DFT results

At the HSE06 hybrid DFT level, La on Si's site near the interface of nitrided SiO2 on the polar faces of 4H-SiC (2.9 Å into the 4H-SiC from interface 1, the Si face, (0001), of 4H-SiC against nitrided SiO2) (remark: one site in one model; shallow levels aren't counted) shows an equilibrium charge state for E_F = E_VBM of 4H-SiC of 2 e and a stable defect charge in the n-type limit (E_F = E_CBM) of 4H-SiC of -1 e.